- GaLiCs2H4F2 (No. 12), +2% uniaxial deformation along [001]: GLLB-SC conduction-band effective mass 0.69 m0